{"compound": "In₅BP₆", "space_group": "#12", "method": "PBEsol", "⟨d⟩ from the B site to its 6 NNs [Å]": 2.348}